According to r2SCAN+rVV10, the Ca4 Se5 Sr1 (101) surface (space group C2/m, no. 12) (top layer Ca4 Se5 Sr1, then Ca4 Se5 Sr1) has a surface energy σ of 0.55 J m-2.

At the r2SCAN+U level, the Fe1 K3 O3 (001) surface (space group C2/m, no. 12) (top layer half a plane of K, then K) (remark: The ionisation energy lies outside the usual range, so it may be wrong) shows a surface energy σ of 0.53 J m-2.

At the r²SCAN level, the Ba1 Pb1 (001) surface (space group Cmcm, no. 63) (top layer Ba1 Pb1, then Ba1 Pb1) shows a surface energy σ of 0.50 J m-2.

At the r²SCAN level, the B2 Li2 Na2 O5 (100) surface (space group Cmcm, no. 63) (top layer B2 Li2 Na2 O5, then B2 Li2 Na2 O5) shows a surface energy σ of 0.67 J m-2.

According to r2SCAN+rVV10, the S4 Sn1 Sr3 (101) surface (space group I4/mmm, no. 139) (top layer half a plane of SnS, then SrS) has a surface energy σ of 0.71 J m-2.

At the r²SCAN level, the Ga1 In1 O7 Zn4 (101̄0) surface (space group P6₃/mmc, no. 194) (top layer Zn₂GaO₄, then Zn₄In₂O₆) shows a surface energy σ of 1.11 J m-2.

At the r²SCAN level, the Ag2 Ge1 S3 (100) surface (space group Cmc2₁, no. 36) (top layer AgS, then GeS) shows a surface energy σ of 0.18 J m-2.

According to r²SCAN, the Al1 Pt1 Si1 (100) surface (space group F4̄3m, no. 216) (top layer half a plane of Pt, then AlSi) has a surface energy σ of 1.89 J m-2.

At the r²SCAN level, the (10-11) surface of Hf3Nb2Ga3 (space group P63/mcm) (ending in half a plane of Hf over Ga) shows a surface energy σ of 2.33 J m-2.

According to r2SCAN+rVV10, the C₈H₉CoNO₆ (110) surface (space group P1̄, no. 2) (top layer H (out of HON), then 2 H (out of 3 H), H (out of 3 H), ON (out of HON) and 2 H) has a surface energy σ of 0.23 J m-2.

At the r2SCAN+rVV10 level, the Cd2 Mg2 Se3 Te1 (101) surface (space group C2, no. 5) (top layer Mg, then Cd₂TeSe₃) shows a surface energy σ of 0.50 J m-2.

At the r²SCAN level, the (103) surface of HoIr2Si2 (space group I4/mmm) (ending in Ir over Si) shows a surface energy σ of 1.90 J m-2.

According to r2SCAN+rVV10, the (011) surface of La6OsI10 (space group P-1) (ending in I over I (out of LaI), I, La (out of LaI), La and La) has a surface energy σ of 0.19 J m-2.

According to r²SCAN, the (10-10) surface of Mg3Sn (space group P63/mmc) (ending in 2 Mg over MgSn) has a surface energy σ of 0.63 J m-2.

At the r²SCAN level, the Cu1 O6 Ru2 (001) surface (space group P4₂/mnm, no. 136) (top layer RuO₂, then CuO₂) shows a surface energy σ of 1.16 J m-2.

At the r²SCAN level, the Cr1 La2 O6 (001) surface (space group C2/c, no. 15) (top layer LaO, then O) shows a surface energy σ of 0.73 J m-2.

At the r²SCAN level, the Pd1 Y2 (010) surface (space group Pnma, no. 62) (top layer Pd1 Y2, then Pd1 Y2) shows a surface energy σ of 1.10 J m-2.

At the r²SCAN level, the Ba6 Ni1 Pd1 (0001) surface (space group P3̄1c, no. 163) (top layer half a plane of Pd, then 3 Ba) shows a surface energy σ of 0.45 J m-2.

According to r²SCAN, the Be1 Pd3 (001) surface (space group Cmcm, no. 63) (top layer Pd, then PdBe) has a surface energy σ of 1.69 J m-2.

According to r²SCAN, the epsilon-Fe₂N (101̄0) surface (top layer half a plane of Fe₂N, then Fe₂N and Fe₂N) has a surface energy σ of 1.50 J m-2.

According to r²SCAN, the Bi1 Cu1 O1 Se1 (101) surface (space group P4/nmm, no. 129) (top layer Se, then CuO) has a surface energy σ of 0.60 J m-2.

At the r²SCAN level, the Ba10 Cu5 O17 (011) surface (space group P1̄, no. 2) (top layer Ba₅O₅, then Cu₅O₇) shows a surface energy σ of 0.44 J m-2.

At the r2SCAN+rVV10 level, the As2 S1 Se2 (101̄7) surface (space group R3̄m, no. 166) (top layer Se, then As) shows a surface energy σ of 0.24 J m-2.

According to r²SCAN, the (010) surface of Ba2Ca(HPO4)2(H2PO4)2 (space group P21/c) (ending in H over O, O, PO and H) has a surface energy σ of 0.47 J m-2.

At the r2SCAN+rVV10 level, the Ba1 Cu1 Dy1 Te3 (001) surface (space group Cmcm, no. 63) (top layer half a plane of BaCuTe, then Te) shows a surface energy σ of 0.62 J m-2.

According to r2SCAN+rVV10, the Al1 Cs3 Te3 (010) surface (space group P2₁/c, no. 14) (top layer Cs, then Te) has a surface energy σ of 0.23 J m-2.

According to r²SCAN, the Cl1 Gd1 Mo1 O4 (110) surface (space group C2/m, no. 12) (top layer Cl, then O) has a surface energy σ of 0.49 J m-2.

According to r2SCAN+rVV10, the (001) surface of Rb4P21I (space group Cmcm) (ending in half a plane of Rb over 2 P) has a surface energy σ of 0.47 J m-2.

According to r²SCAN, the FeB-type NdPt (210) surface (top layer Pt, then Nd) has a surface energy σ of 1.02 J m-2.

At the r²SCAN level, the Mg1 S2 Zn1 (110) surface (space group Pmc2₁, no. 26) (top layer Mg1 S2 Zn1, then Mg1 S2 Zn1) shows a surface energy σ of 0.55 J m-2.

According to r²SCAN, the As2 Co2 Eu1 (001) surface (space group I4/mmm, no. 139) (top layer half a plane of Eu, then As) has a surface energy σ of 0.94 J m-2.

According to r²SCAN, the B12 C2 Mg1 (011) surface (space group Imma, no. 74) (top layer 2 B, then Mg) has a surface energy σ of 3.26 J m-2.